Simulation summary

orthorhombic La-Cu-Zn compound La₂CuZn₃ (Fmmm, #69) / r²SCAN / lightness (L*): 84 / a* coordinate in CIELAB color space: -4 / CIELAB b*: 9 / colour coordinate C* (CIELAB): 10
cubic Mg-Pd-Ag-Zn compound MgPdAgZn (F4̄3m, #216) / r²SCAN / lightness (L*): 95 / a* coordinate in CIELAB color space: -8 / CIELAB b*: 41 / colour coordinate C* (CIELAB): 41
orthorhombic strontium bismuth antimonide (Sr₂Bi₄Sb) (Fmmm, #69) / r2SCAN+rVV10 / lightness (L*): 90 / a* coordinate in CIELAB color space: 1 / CIELAB b*: 13 / colour coordinate C* (CIELAB): 13
Y2FeRh2Ir2B4 (Fmmm) / r²SCAN / lightness (L*): 78 / a* coordinate in CIELAB color space: -3 / CIELAB b*: 3 / colour coordinate C* (CIELAB): 4
cubic Nb-Co-Rh-In compound NbCoRhIn (F4̄3m, #216) / r²SCAN / lightness (L*): 80 / a* coordinate in CIELAB color space: -1 / CIELAB b*: 2 / colour coordinate C* (CIELAB): 2
tetragonal La₃Co₂Si₂N₃ (I4/mmm, #139) / r²SCAN / lightness (L*): 65 / a* coordinate in CIELAB color space: 1 / CIELAB b*: 4 / colour coordinate C* (CIELAB): 4
tetragonal Ca-Pt-Zn-Ga compound Ca₂PtZn₃Ga₄ (P4̄m2, #115) / r²SCAN / lightness (L*): 83 / a* coordinate in CIELAB color space: 5 / CIELAB b*: 10 / colour coordinate C* (CIELAB): 12
Ta2Ni3Pt2 (C2/m) / r²SCAN / lightness (L*): 77 / a* coordinate in CIELAB color space: -1 / CIELAB b*: -3 / colour coordinate C* (CIELAB): 3